Simulation summary

* FeScIrO6 in P-31c, at 300 K: r2SCAN+U lattice thermal conductivity (a) 5.6 W/(m K), lattice thermal conductivity (b) 5.6 W/(m K), lattice thermal conductivity (c) 5.0 W/(m K)
* KNaMnO2 in Cccm, No. 66: r2SCAN+U highest phonon frequency 606 cm-1, mean phonon frequency 243 cm-1, Debye temperature of the mean phonon frequency 466 K, widest phonon gap 10 cm-1, zero point energy 45.2 meV/atom, isochoric specific heat at 298 K 0.731 J/(g K)